amorphous Hf69Sc16Ti15 oxide | r²SCAN with HSE06's shift (remark: a learned potential made the glass) | theoretical optical band gap (Tauc): 4.44 eV | index of refraction (n) for 633 nm light: 2.122
a-Hf₀.₆₂Nb₀.₃₈O₂.₁₉ | r²SCAN with HSE06's shift (remark: a learned potential made the glass) | theoretical optical band gap (Tauc): 4.25 eV | index of refraction (n) for 633 nm light: 2.130
a-Ge₀.₃Te₀.₀₉Se₀.₆₁ | r²SCAN with HSE06's shift (remark: a learned potential made the glass; this method failed a lab check: Tauc gap, between like materials) | theoretical optical band gap (Tauc): 1.60 eV
a-Si₀.₇₂Ca₀.₂₈O₁.₇₂ | r²SCAN with HSE06's shift (remark: a learned potential made the glass) | theoretical optical band gap (Tauc): 6.67 eV | index of refraction (n) for 633 nm light: 1.569
amorphous Ta51Si49 oxide | r²SCAN with HSE06's shift (remark: a learned potential made the glass) | theoretical optical band gap (Tauc): 5.05 eV | index of refraction (n) for 633 nm light: 1.762
amorphous Si89Al11 oxynitride with 40% N | r²SCAN with HSE06's shift (remark: a learned potential made the glass) | theoretical optical band gap (Tauc): 5.77 eV | index of refraction (n) for 633 nm light: 1.712
a-Zr₀.₅₂Sr₀.₃₃La₀.₁₅O₁.₅₉₅ | r²SCAN with HSE06's shift (remark: a learned potential made the glass) | theoretical optical band gap (Tauc): 5.12 eV | index of refraction (n) for 633 nm light: 2.011
a-Ga₀.₀₇Ge₀.₂₂Sb₀.₂₂Te₀.₄₉ | r²SCAN with HSE06's shift (remark: a learned potential made the glass; this method failed a lab check: Tauc gap, between like materials) | theoretical optical band gap (Tauc): 0.568 eV
a-Si₀.₃₁Ti₀.₁₁Te₀.₅₈O₂ | r²SCAN with HSE06's shift (remark: a learned potential made the glass) | theoretical optical band gap (Tauc): 3.71 eV | index of refraction (n) for 633 nm light: 1.992
a-Zr₀.₇₇Hf₀.₁₄Ta₀.₀₉O₂.₀₄₅ | r²SCAN with HSE06's shift (remark: a learned potential made the glass) | theoretical optical band gap (Tauc): 4.99 eV | index of refraction (n) for 633 nm light: 2.190
a-In₀.₁₅Ge₀.₂₃Sb₀.₂₄Te₀.₃₈ | r²SCAN with HSE06's shift (remark: a learned potential made the glass; this method failed a lab check: Tauc gap, between like materials) | theoretical optical band gap (Tauc): 0.240 eV
a-Si₀.₇Al₀.₁₅Sr₀.₁₅O₁.₇₇₅ | r²SCAN with HSE06's shift (remark: a learned potential made the glass) | theoretical optical band gap (Tauc): 6.83 eV | index of refraction (n) for 633 nm light: 1.531